First-principles data

With DFT (LDA), we obtain for barium-doped ZrO2 in the polar Pca2_1 phase, Ba on 3.12% of cation sites with compensating V_O on 1.56% of O sites (lattice-matched to the polar phase's (111) plane under -1% biaxial strain, own minimum-energy orientation, cation disorder from a single Zr31BaO63 SQS) (remark: not checked against measurements) an energy relative to the polar Pca21 film of 0.0 meV per formula unit.
Calculations on a C atom (in C2H3O2; bonded to 3 H and C) of reacted acetic acid (split into C2H3O2 (on Al) and H (on O)) on clean (0001)-oriented α-Al2O3 surface (adsorption density 0.73 nm⁻²) with HSE06 ΔSCF on r²SCAN+rVV10 geometries (remark: other products may be lower) yield a core-level C 1s binding energy (from the vacuum level of the adsorbate-free surface, calibrated to one measured line) of 290.70 eV.
Calculations on a single Li interstitial in densified amorphous SiO2 (q = +1, midgap Fermi level, mean over the most stable site in each supercell) with PBEsol on r²SCAN geometries (remark: not checked against measurements; the glass is a bond-switching model) yield a solution energy (against bulk Li) of -1.91 eV and a solution energy (against a free Li atom) of -3.59 eV.
With RPBE//rev-vdW-DF2, we obtain for F/RuSi(110) with mixed Ru/Si termination (CsCl-type) (surface cell area 0.97 nm²) (remark: not checked against measurements; the surface itself rearranges; at best metastable in rev-vdW-DF2; lies above a mixture of thinner and denser layers in rev-vdW-DF2; may be far too high, as forms that rebuild the surface were set aside) a mean formation energy per adsorbate (14.4 per nm², against F2(g)) of -2.81 eV and a mean formation energy per adsorbate (15.4 per nm², against F2(g)) of -2.84 eV.
Calculations on a Zn atom (bonded to 4 O; 3.86 Å from the defect) at interstitial H (charge -1; as a hydroxyl; nearest metals Zn at 2.5 Å, Zn at 2.5 Å, Zn at 2.5 Å, Zn at 2.6 Å and Zn at 3.1 Å) in amorphous InGaZnO_x (In/Ga/Zn molar ratio 1/1/4) with DFT-r2SCAN (remark: not checked against measurements; a learned potential made the glass; metals trap two of the electrons, and in HSE06 such forms are almost never as stable as charge +1; without the cell's charged background, about 0.2 eV higher per unit of positive charge; with the core hole its sign may differ) yield an initial-state Zn 1s binding-energy shift (relative to its element's mean in the defect-free film) of 0.31 eV and an initial-state Zn 1s binding-energy shift (relative to the same atom without the defect) of -0.21 eV.
With r²SCAN+rVV10, we obtain for Si2H6 on clean monoclinic ZrO2(-111) (intact molecule, surface coverage 0.75 nm^-2) (remark: at best metastable, as a reacted form is lower in r2SCAN+rVV10) a vacuum level shift on adsorption of 0.28 eV.
Calculations on an arsenic-for-silicon substitution (As_Si) in beta-silicon nitride (spin-1/2 center with charge -2 and roughly C1 symmetry) with r²SCAN on HSE06 geometries (remark: this charge is never the stable one) yield a net spin on all the As atoms of 0.55 electrons, a net spin on all the N atoms of 0.35 electrons and a net spin on all the Si atoms of 0.09 electrons.
With HSE06 on r²SCAN geometries, we obtain for the metal atom (of those within 4 Å) whose 1s level changes most at interstitial H (charge +1) in amorphous InGaZnO_x (In/Ga/Zn molar ratio 2/1/2) (remark: such values missed their lab check; a learned potential made the glass; some sites aren't minima in HSE06; some sites include a lasting rearrangement of the glass) a size of the quadrupole coupling C_Q of ⁶⁷Zn (mean over 7 sites where that is Zn) of 21.9 MHz, a size of the quadrupole coupling C_Q of ⁶⁷Zn (lowest of 7 sites where that is Zn) of 12.1 MHz, a size of the quadrupole coupling C_Q of ⁶⁷Zn (highest of 7 sites where that is Zn) of 28.2 MHz and a scatter (1σ) of the size of the quadrupole coupling C_Q of ⁶⁷Zn (over 7 sites where that is Zn) of 6.5 MHz.
With rev-vdW-DF2//r²SCAN+rVV10, we obtain for acetylacetone (enol) adsorbed on amorphous SiO2 with 4.1 Si-CH3 per nm² (coverage 0.69 per nm², reacted: C6H11O2 (with CH3 from the surface, on Si), 1 O-H bond opened and 1 C-C and 1 O-H bonds formed) (remark: not checked against measurements; one small patch, and a learned potential made the glass; other products may be lower) a reactive adsorption energy from the gas (negative if exothermic) of -1.24 eV.
Calculations on the reaction B-N + H2 → B-H + H-N of one molecule with one B-N bond in amorphous SiBCN with 8 at.% H (Si28B24N54C8H10 model) (reaction at one typical bond 1.49 Å long, with 2 N and 1 C around the attacked boron and 1 B and 2 Si around the outgoing nitrogen, whose remaining bonds lie 104° and 129° from the reacting bond) with PBE0-D3(BJ) on r²SCAN+rVV10 geometries (remark: the glass is a bond-switching model; this glass's gap and easiest reactions may be those of defects) yield a theoretical gap of the cell at Γ (before the molecule comes) of 4.30 eV, a theoretical gap of the cell at Γ (with the molecule beside it, before it reacts) of 4.30 eV, a theoretical gap of the cell at Γ (at the transition state) of 4.32 eV and a theoretical gap of the cell at Γ (in the product) of 4.29 eV.
Calculations on monoclinic (P21/c) HfO2 with Al on 6.25% of the cation sites, Ti on 3.12% of the cation sites and compensating vacancies on 1.56% of the O sites (stress-free, one quasi-random Hf29Al2TiO63 cell) with r²SCAN+rVV10 yield a mean Bader charge of Al of 2.59 e, a mean Bader charge of Hf of 2.72 e, a mean Bader charge of Ti of 2.35 e and a mean Bader charge of O of -1.37 e.
Calculations on the reaction OH* + aniline → NHPh* + H2O on Si(100)-2×1 fully covered by H–Si–Si–OH dimers with the same orientation along the row (1.18 nm² supercell) with rev-vdW-DF2//r²SCAN+rVV10 (remark: not checked against measurements) yield a reaction energy (from the separated reactants to the adsorbed products) of -0.31 eV, a reaction energy (from the separated reactants to the separated products) of 0.28 eV and a desorption energy of the gaseous product of 0.59 eV.
With HSE06-D3(BJ)//r²SCAN+rVV10, we obtain for the reaction O-H* + MoCl5 → O-MoCl4* + HCl at a full inhibitor layer of ethanol (bound by EtOH + OH* → C2H5O* + H2O; 4.7 per nm²), less one molecule per cell, on amorphous Ta2O5 with 4.7 OH per nm² (1.27 nm² cell) (remark: not checked against measurements; a surface atom is drawn up, over an unknown barrier; one patch of a glass that a learned potential made; the slab has a lower form; the top may be a constrained point on the way into the layer) a transition-state energy (relative to the separated reactants) of -0.33 eV and a shift of the transition-state energy by the inhibitor (inhibited less uninhibited surface, each at its best site) of 2.12 eV.
Calculations on the reaction P-O + HF → P-F + H-O of one molecule with one P-O bond in borophosphosilicate glass (Si28B6P4O75, B:P:Si = 3:2:14) (pre-reactive complex at a 1.57 Å bond chosen as representative, in a 134° P–O–Si bridge, with 4 O on the attacked P and 1 P + 1 Si on the leaving O) with r²SCAN+rVV10 (remark: the glass is a bond-switching model) yield a Bader charge of the attacked P of 3.79 e, a Bader charge of the leaving O of -1.59 e, a Bader charge of the molecule's F of -0.80 e and a Bader charge of the transferred H of 0.75 e.
With ωB97M-V//r²SCAN+rVV10, we obtain for Si2Cl6 adsorbed on chlorinated m-HfO2(-111) (2.3 nm⁻² terminal Cl, 6.9 nm⁻² bridging Cl) (intact molecule, surface coverage 0.76 nm^-2) (remark: not checked against measurements) an adsorption energy (negative if bound) of -0.57 eV.
Calculations on gaseous Sn(OtBu)4 (name: tetrakis(tert-butoxo)tin) with ωB97M-V//ωB97X-D3(BJ) yield a O 2p share of the extra electron's orbital in the relaxed anion of 34 %, a Sn 5s share of the extra electron's orbital in the relaxed anion of 30 %, a Sn 5p share of the extra electron's orbital in the relaxed anion of 22 %, a C 2p share of the extra electron's orbital in the relaxed anion of 6 % and a root-mean-square radius of the extra electron's orbital in the relaxed anion of 2.1 Å.
Calculations on Al(dmap)(CH3)2 adsorbed on Al-terminated θ-CuAl2(001) (dmap: 1-dimethylamino-2-propoxide) with detailed balance with unit sticking on r²SCAN+rVV10//rev-vdW-DF2 (remark: the same calculation in rev-vdW-DF2 missed its lab check on binding energies) yield a log10 of the desorption rate constant in s⁻¹ (200 °C) of 0.4, a log10 of the desorption rate constant in s⁻¹ (300 °C) of 3.6 and a log10 of the desorption rate constant in s⁻¹ (400 °C) of 5.7.
Calculations on an O atom (bonded to 2 In and 2 Zn; 2.90 Å from the defect) at interstitial H (charge -1; as H on metal; nearest metals In at 1.7 Å, Ga at 2.5 Å, Ga at 2.6 Å, Zn at 3.2 Å and Ga at 3.3 Å) in amorphous InGaZnO_x (In/Ga/Zn molar ratio 2/2/1) with DFT-r2SCAN (remark: not checked against measurements; a learned potential made the glass; usually not the lowest form at this charge; includes a lasting rearrangement of the glass; without the cell's charged background, about 0.2 eV higher per unit of positive charge; with the core hole its sign may differ) yield an initial-state O 1s binding-energy shift (relative to its element's mean in the defect-free film) of 0.08 eV and an initial-state O 1s binding-energy shift (relative to the same atom without the defect) of -0.21 eV.
With DFT-r2SCAN, we obtain for an O atom (bonded to 2 In, 1 Ga and 1 Zn; to 1 In, 1 Ga and 1 Zn without the defect; 2.44 Å from the defect) at interstitial H (charge -1; as H on metal; nearest metals In at 1.9 Å, Ga at 2.0 Å, Ga at 2.1 Å, Ga at 2.8 Å and Zn at 3.4 Å) in amorphous InGaZnO_x (In/Ga/Zn molar ratio 4/2/3) (remark: not checked against measurements; a learned potential made the glass; usually not the lowest form at this charge; without the cell's charged background, about 0.2 eV higher per unit of positive charge; with the core hole its sign may differ) an initial-state O 1s binding-energy shift (relative to its element's mean in the defect-free film) of 0.10 eV and an initial-state O 1s binding-energy shift (relative to the same atom without the defect) of -0.15 eV.
With RPBE//rev-vdW-DF2, we obtain for CH3CH* ⟶ CH3C* + H* at the Ni-terminated (100) facet of δ-phase Ni2Si (lattice constants b < a < c) an activation barrier from the adsorbed reactant of 0.78 eV.
Calculations on a 5-layer stack of BN in Ab Ca Bc Ca Ac stacking (sites lettered from the bottom, anions in capitals) with HSE06 on r²SCAN+rVV10 geometries (remark: not checked against measurements) yield a conduction band minimum relative to the vacuum above (at M) of -1.004 eV, a share of the conduction band minimum on layer 1 from the bottom of 15 %, a share of the conduction band minimum on layer 2 from the bottom of 20 %, a share of the conduction band minimum on layer 3 from the bottom of 24 %, a share of the conduction band minimum on layer 4 from the bottom of 26 % and a share of the conduction band minimum on layer 5 from the bottom of 15 %.
With optB88-vdW//r²SCAN+rVV10, we obtain for the reaction MoCl5 → MoCl5* (between the inhibitors) at a full inhibitor layer of benzotriazole (bound by benzotriazole → C6H4N3* + ½ H2; 5.0 per nm²), less one molecule per cell, on clean (100) surface of TiN (1.78 nm² supercell) (remark: not checked against measurements) a reaction energy (from the separated reactants to the adsorbed products) of -1.17 eV.
With DFT-HSE06, we obtain for F_O in amorphous In-Ga-Zn-O (In:Ga:Zn = 1:1:2) (at an O site with original Zn–O bonds of 1.97 and 2.07 Å and In–O bonds of 2.13 and 2.29 Å) (remark: a learned potential made the glass; not checked against measurements; one site in one model) a reaction energy of filling the O vacancy (negative if favourable) (from ½F2, charge 0 when empty and +1 when filled, Fermi level at the conduction band minimum) of -4.34 eV and a reaction energy of filling the O vacancy (negative if favourable) (from ½F2, charge +2 when empty and +1 when filled, Fermi level at the conduction band minimum) of -5.24 eV.
Calculations on the aqueous cleavage of the Si-Si bond of SiH-Si under the dimer of a nine-atom cage cut from Si(100) and capped with H (a cluster model of silicon) by HF (3 extra explicit H2O, [etchant] = 1 M, direct, adduct-free alternative to the lowest pathway found) with LC-ωPBE-D3(BJ)/SMD//B3LYP-D4 (remark: this method missed its lab check) yield a Gibbs energy barrier at 25 °C (largest rise from the reactants or any minimum reached first) of 136.7 kJ/mol.